Computed values

* tetragonal Cu3AgCl4 [No. 121]: OFR2 average volume per atom 20.2 A^3/atom
* orthorhombic HfIrCu [No. 63]: WC DOS within ~0.2 eV of EF 0.574 states/eV per atom
* hexagonal Sc4InSiC2 [No. 187], on the lattice of Sc4InGeC2: HSE12s DOS within ~0.2 eV of EF 0.228 states/eV per atom
* tetragonal ordered In2.5Ga0.5S4 [No. 82], +1% uniaxial strain along [110]: DFT (PBEsol) average volume per atom 22.9 A^3/atom
* tetragonal CaMgPH [No. 129]: LDA+SOC hole effective mass (harmonic mean over directions) 0.841 m_0, Hill shear modulus 34.74 GPa, E_Hill 85.24 GPa, elastic constant C11 131.6 GPa, elastic constant C12 16.40 GPa
* Ag2Al2SSe3 [C2]: HSE06 hybrid DFT calculated direct band gap 2.510 eV
* Cs3RbTe2 [P-4m2], -0.75% biaxial strain in the (001) plane: DFT (PBEsol) strain energy per atom 0.381 meV/atom, average in-plane normal stress (+ tensile, − compressive) -0.148 GPa
* orthorhombic Al3P2As [No. 44]: DFT-LDA hole effective mass (harmonic mean over directions) 0.349 m_0
* tetragonal Ti2Pt2SiGe [No. 115]: DFT (PBEsol) calculated bandgap 0.87 eV
* rhombohedral La2ZnPtO6 [No. 148]: DFT (PBEsol) average volume per atom 12.3 A^3/atom
* rhombohedral ordered Sn0.4Si0.1Ge0.5 [No. 160], at 0.5 GPa: DFT (PBEsol) average volume per atom 26.9 A^3/atom
* Be5Se2Te3 [I-4m2]: DFT (PBEsol) bulk elastic modulus 67 GPa